First-principles data

Compound & Case & Method & Remark & Infrared intensity (per cell, field normal to the surface) [km/mol] \\
\hline
otherwise H-covered Si(001)-2×1 & band of the symmetric Si-H stretch of SiH2 bonded to two Si (one mode per cell) at the reacting site after the step Si2H6(g) → Si2H5* + H* (at the two atoms of one dimer (bare Si and bare Si)), 2.4 nm² cell & DFT (PBEsol) & not checked against measurements; the product may have lower forms & 1.7 \\
OH-terminated α-cristobalite SiO$_2$(101) with 4.9 single Si-OH groups per nm² & band of the antisymmetric deformation of CH3 bonded to C (mixed with the scissor of CH2 bonded to C and N; antisymmetric deformation of CH3 bonded to N; 8 modes per cell) at the reacting site after the step O-H* + Hf(NEtMe)4 → O-Hf(NEtMe)3* + HNEtMe, cell area 1.6 nm² & rev-vdW-DF2 & not checked against measurements; the product may have lower forms & 7.3 \\